First-principles data

Within PET-OMat-S (machine-learned potential), tetragonal Al6Cu2Ru3Fe (No. 107) is found to have an energy of formation of -0.50 eV/atom.
Within v2-sregTM, ScPdP (F-43m) is found to have a hole mass (harmonic mean over directions) of 0.225 m_e.
Within r²SCAN, SrBaNBr (R-3m) is found to have an energy of formation of -1.52 eV/atom.
tetragonal Al3P2Sb (No. 119) (-2% biaxial strain in the (001) plane) was studied in HSEsol, where its calculated band gap equals 1.22 eV.